DFT results

B1 titanium monocarbide by PET-OMat-S (machine-learned potential) => longitudinal acoustic velocity (polycrystalline average) 9.669 km/s, speed of sound (shear waves, polycrystal) 5.747 km/s, Debye temperature (elastic) 873.6 K; vs measured: longitudinal speed of sound 10.12 km/s (ceramic, ultrasonic pulse-echo), transverse speed of sound 6.1 km/s (ceramic, 96% dense, pulse-echo ultrasonic), Debye temperature 940 K (from elastic constants, per gram-atom basis, average or preferred value)